DFT results

- A-type La₂O₃, substitutional aluminum on the lanthanum site (Al_La), net charge -1, Cs with pseudo-C3v symmetry: HSE06 at r2SCAN's lattice mean distance from Al to 4 O neighbours (for the defect's Al) 1.794 Å